First-principles data

* FeCoRhSbAs₄ (space group Cc, #9): r2SCAN+rVV10 density 7.91 g/cm³, energy above competing phases 72 meV/atom, cohesive energy 4.14 eV/atom, states at Fermi level 0.19 per eV per atom
* Zr3Si (space group I-4): DFT-r2SCAN shear modulus 57 GPa, Young's modulus 147 GPa
* BaIrTe₃ (space group C2/m, #12): the learned potential PET-MAD, at its own relaxed structure and not DFT's volume in a learned potential, at its own relaxed structure 36.80 Å³ per atom, formation energy in a learned potential, at its own relaxed structures -0.604 eV per atom, energy above rivals in a learned potential, at its own relaxed structures 475 meV per atom
* Bi₂NiHfO₆ (space group R3, #146): r2SCAN+U+rVV10 volume 13.2 Å³/atom